Calculated properties

Calculations on a C DB backed by three Si atoms near the 4H-SiC(0001)/Al2O3 interface (1.0 Å into the 4H-SiC from interface 2, the C face, (000-1), of 4H-SiC against Al2O3, total charge +1, reaction: among the atoms of C-H + H on an anion, a step that breaks C-H, O-Al and O-H and forms C-H, O-H and Al-O) with HISS (remark: one path at one site in one model; a more direct path may be much lower; not checked against measurements) yield an energy of the transition state relative to the neutral dangling bond alone, H2 in the gas and a hole at the valence edge of 4H-SiC of -1.37 eV.